Simulation summary

r2SCAN+rVV10 gives ordered Sn0.5Ge0.5Se2 (P-42c) an isochoric specific heat at 298 K of 0.279 J/(g K). r²SCAN predicts that strontium chlorovanadate (P63/m) has an isochoric specific heat at 298 K of 0.500 J/(g K). r²SCAN gives MgRh2SnO6 (R3) an isochoric specific heat at 298 K of 0.409 J/(g K). r2SCAN+rVV10 gives Ge2TeS2 (Cc) an isochoric specific heat at 298 K of 0.341 J/(g K). r2SCAN+rVV10 gives Ag2CaBaAs2 (P-3m1) an isochoric specific heat at 298 K of 0.267 J/(g K). r²SCAN predicts that Ag2MnSnS4 (Pmn21) has an isochoric specific heat at 298 K of 0.357 J/(g K). r²SCAN predicts that CrSc3Mg2S8 (R-3m) has an isochoric specific heat at 298 K of 0.630 J/(g K). r2SCAN+rVV10 gives ordered BaSe1.5S0.5 (P1) an isochoric specific heat at 298 K of 0.265 J/(g K).